DFT results

gaseous YCl2I, name: dichloroiodoyttrium; binary-encounter-Bethe (BEB) theory on Hartree-Fock orbitals with an ωB97M-V threshold (remark: not checked against measurements; Hartree-Fock's electronic state may differ from DFT's); total electron-impact ionization cross section at 10 eV 0.0258 Å²; total electron-impact ionization cross section at 12 eV 0.803 Å²; total electron-impact ionization cross section at 15 eV 3.31 Å²; total electron-impact ionization cross section at 20 eV 7.36 Å²; total electron-impact ionization cross section at 30 eV 11.8 Å²; total electron-impact ionization cross section at 50 eV 14.9 Å²